| Compound | Space group | Functional | Result |
|---|---|---|---|
| Th2CoC | Cmcm | r2SCAN meta-GGA | closest Th–C contact distance 2.59 Å; nearest-neighbour Co–Co distance 2.67 Å |
| tetragonal ZnTa4Si | #124 | r2SCAN meta-GGA | nearest-neighbour Si–Si distance 2.52 Å; nearest-neighbour Zn–Zn distance 2.52 Å; closest Ta–Si contact distance 2.63 Å |
| orthorhombic Pd2PuPH | #63 | r2SCAN meta-GGA | closest Pd–H contact distance 1.77 Å; closest Pd–P contact distance 2.51 Å; closest Pu–H contact distance 2.74 Å |
| tetragonal AlReCr | #107 | r2SCAN meta-GGA | closest Cr–Re contact distance 2.48 Å; closest Cr–Al contact distance 2.61 Å |
| orthorhombic Pb3Pt2PdCe2Ca | #38 | r2SCAN meta-GGA | closest Pd–Pb contact distance 2.86 Å; closest Pt–Pb contact distance 2.93 Å; closest Ce–Pt contact distance 3.06 Å; closest Ca–Pt contact distance 3.20 Å |
| monoclinic Ag9Hf | #12 | r2SCAN meta-GGA | nearest-neighbour Ag–Ag distance 2.87 Å; closest Hf–Ag contact distance 2.89 Å |
| MnAu12Zn3 | P-6m2 | r2SCAN meta-GGA | nearest-neighbour Au–Au distance 2.82 Å; closest Au–Zn contact distance 2.85 Å; closest Mn–Au contact distance 2.87 Å |
| tetragonal NpLi2Cl6 | #136 | r2SCAN meta-GGA | closest Li–Cl contact distance 2.58 Å; closest Np–Cl contact distance 2.61 Å |
| rhombohedral YSrS2 | #166 | r2SCAN meta-GGA | closest Y–S contact distance 2.80 Å; closest Sr–S contact distance 2.96 Å |
| C7H4ONBr | P21 | r²SCAN+rVV10 | closest C–H contact distance 1.08 Å; closest C–N contact distance 1.33 Å; closest C–O contact distance 1.33 Å; nearest-neighbour C–C distance 1.36 Å; closest C–Br contact distance 1.90 Å |
| orthorhombic GaCe | #63 | r2SCAN meta-GGA | nearest-neighbour Ga–Ga distance 2.59 Å; closest Ce–Ga contact distance 3.17 Å |
| trigonal RhCaLiF6 | #163 | r2SCAN meta-GGA | closest Rh–F contact distance 1.98 Å; closest Li–F contact distance 2.02 Å; closest Ca–F contact distance 2.27 Å |
| TlMg2InCl6 | C2/c | r²SCAN+rVV10 | closest Mg–Cl contact distance 2.30 Å; closest In–Cl contact distance 2.98 Å; closest Tl–Cl contact distance 3.12 Å |
| tetragonal Ni15MnV4 | #123 | r2SCAN meta-GGA | closest V–Ni contact distance 2.42 Å; nearest-neighbour Ni–Ni distance 2.46 Å; closest Mn–Ni contact distance 2.50 Å |
| monoclinic Zn4AuPt | #12 | r2SCAN meta-GGA | closest Pt–Zn contact distance 2.55 Å; closest Au–Zn contact distance 2.63 Å |
| tetragonal Cu3LaBa2O6 | #123 | r2SCAN meta-GGA | closest Cu–O contact distance 1.80 Å; closest La–O contact distance 2.52 Å; closest Ba–O contact distance 2.80 Å |